Compound	Space group	Case	Method	Result	experiment
1T-HfTe<sub>2</sub>	-	-	rVV10	softest optical mode frequency at q = 0 (negative if unstable) 83.25 cm⁻¹	-
ferroelectric LiNbO<sub>3</sub>	R3c	-	r2SCAN	softest optical mode frequency at q = 0 (negative if unstable) 156.1 cm⁻¹; average high-frequency dielectric constant 4.902; static refractive index n(0) averaged over directions 2.214; refractive index difference n<sub>e</sub> − n<sub>o</sub> -0.057	electronic permittivity = 4.5 (single crystal, at 1060 nm, square of refractive index at 1.06 um), refractive index = 2.2 (at 1550 nm), size of the birefringence = 0.09 (single crystal, at 589 nm)
trigonal HfN<sub>2</sub>Zn	P3m1	-	HSE06	softest optical mode frequency at q = 0 (negative if unstable) 92.72 cm⁻¹	-
trigonal O<sub>6</sub>Ru<sub>2</sub>Sr	P-31m	ε<sub>biax</sub> = -4.5% in the (0001) plane, all other strains zero	r2SCAN	softest optical mode frequency at q = 0 (negative if unstable) 38.98 cm⁻¹	-